Calculated properties

r²SCAN+rVV10 shifted to the HSE06 gap gives rhombohedral LiTlO [R-3m] a computed E_onset − Eg of 0.32 eV, a direct absorption edge (α = 10 μm⁻¹) of 2.46 eV, a direct optical absorption coefficient α at λ = 589 nm of 0.00 per μm and a η_max of an ideal 0.5 μm thick solar cell (direct transitions only) of 11.8 %.

r²SCAN+rVV10 shifted to the HSE06 gap predicts that tetragonal BaSeS2 [P-42_1m] has a computed E_onset − Eg of 0.37 eV, a direct absorption edge (α = 10 μm⁻¹) of 3.28 eV, a direct optical absorption coefficient α at λ = 589 nm of 0.00 per μm and a η_max of an ideal 0.5 μm thick solar cell (direct transitions only) of 10.3 %.

r²SCAN shifted to the HSE06 gap predicts that KBa2TcO6 [P21/c] has a computed E_onset − Eg of 0.27 eV, a direct absorption edge (α = 10 μm⁻¹) of 3.10 eV, a direct optical absorption coefficient α at λ = 589 nm of 0.00 per μm and a η_max of an ideal 0.5 μm thick solar cell (direct transitions only) of 6.2 %.

r²SCAN+rVV10 shifted to the HSE06 gap predicts that tetragonal K2BaSnTe4 [I-42m] has a computed E_onset − Eg of 0.71 eV, a direct absorption edge (α = 10 μm⁻¹) of 2.54 eV, a direct optical absorption coefficient α at λ = 589 nm of 0.38 per μm and a η_max of an ideal 0.5 μm thick solar cell (direct transitions only) of 12.8 %.

r²SCAN shifted to the HSE06 gap gives orthorhombic Rb5Tl3O [Cmcm] a computed E_onset − Eg of 0.46 eV, a direct absorption edge (α = 10 μm⁻¹) of 1.01 eV, a direct optical absorption coefficient α at λ = 589 nm of 59 per μm and a η_max of an ideal 0.5 μm thick solar cell (direct transitions only) of 5.7 %.

r²SCAN+rVV10 shifted to the HSE06 gap gives TlCrP2Se7 [C2] a computed E_onset − Eg of 0.09 eV, a direct absorption edge (α = 10 μm⁻¹) of 2.50 eV, a direct optical absorption coefficient α at λ = 589 nm of 0.00 per μm and a η_max of an ideal 0.5 μm thick solar cell (direct transitions only) of 17.0 %.

r²SCAN shifted to the HSE06 gap+SOC gives tetragonal LuSb2O4I [P4/mmm] a computed E_onset − Eg of 0.53 eV, a direct absorption edge (α = 10 μm⁻¹) of 2.60 eV, a direct optical absorption coefficient α at λ = 589 nm of 2.1 per μm and a η_max of an ideal 0.5 μm thick solar cell (direct transitions only) of 16.8 %.

r²SCAN shifted to the HSE06 gap+SOC predicts that trigonal SnAs4Te7 [P-3m1] has a computed E_onset − Eg of 0.14 eV, a direct absorption edge (α = 10 μm⁻¹) of 0.63 eV, a direct optical absorption coefficient α at λ = 589 nm of 130 per μm and a η_max of an ideal 0.5 μm thick solar cell (direct transitions only) of 1.1 %.

r²SCAN shifted to the HSE06 gap gives Cu2FeGeS4 [Pmn21] a computed E_onset − Eg of 0.00 eV, a direct absorption edge (α = 10 μm⁻¹) of 2.20 eV, a direct optical absorption coefficient α at λ = 589 nm of 4.4 per μm and a η_max of an ideal 0.5 μm thick solar cell (direct transitions only) of 21.1 %.

r²SCAN+rVV10 shifted to the HSE06 gap predicts that orthorhombic RbKAgAs [Ama2] has a computed E_onset − Eg of 0.34 eV, a direct absorption edge (α = 10 μm⁻¹) of 2.45 eV, a direct optical absorption coefficient α at λ = 589 nm of 0.59 per μm and a η_max of an ideal 0.5 μm thick solar cell (direct transitions only) of 18.1 %.

r²SCAN+rVV10 shifted to the HSE06 gap predicts that monoclinic TlNpS2Cl [P2_1/m] has a computed E_onset − Eg of 0.03 eV, a direct absorption edge (α = 10 μm⁻¹) of 2.79 eV, a direct optical absorption coefficient α at λ = 589 nm of 0.00 per μm and a η_max of an ideal 0.5 μm thick solar cell (direct transitions only) of 17.2 %.

r²SCAN shifted to the HSE06 gap gives orthorhombic EuDyCuS3 [Pnma] (remark: 4f levels left out) a computed E_onset − Eg of 0.00 eV, a direct absorption edge (α = 10 μm⁻¹) of 1.65 eV, a direct optical absorption coefficient α at λ = 589 nm of 9.9 per μm and a η_max of an ideal 0.5 μm thick solar cell (direct transitions only) of 31.9 %.

r²SCAN shifted to the HSE06 gap predicts that tetragonal Be2SnSiAs4 [I-4] has a computed E_onset − Eg of 0.68 eV, a direct absorption edge (α = 10 μm⁻¹) of 2.74 eV, a direct optical absorption coefficient α at λ = 589 nm of 1.3 per μm and a η_max of an ideal 0.5 μm thick solar cell (direct transitions only) of 15.3 %.

r²SCAN+rVV10 shifted to the HSE06 gap gives tetragonal Sr4Bi2O [I4mm] a computed E_onset − Eg of 0.18 eV, a direct absorption edge (α = 10 μm⁻¹) of 2.08 eV, a direct optical absorption coefficient α at λ = 589 nm of 11 per μm and a η_max of an ideal 0.5 μm thick solar cell (direct transitions only) of 25.9 %.

r²SCAN shifted to the HSE06 gap gives tetragonal InGaMoO6 [P4_2nm] a computed E_onset − Eg of 0.70 eV, a direct absorption edge (α = 10 μm⁻¹) of 3.52 eV, a direct optical absorption coefficient α at λ = 589 nm of 0.00 per μm and a η_max of an ideal 0.5 μm thick solar cell (direct transitions only) of 3.0 %.

r²SCAN shifted to the HSE06 gap gives monoclinic LiSrSmS3 [C2/m] (remark: 4f levels left out) a computed E_onset − Eg of 0.63 eV, a direct absorption edge (α = 10 μm⁻¹) of 3.65 eV, a direct optical absorption coefficient α at λ = 589 nm of 0.00 per μm and a η_max of an ideal 0.5 μm thick solar cell (direct transitions only) of 3.9 %.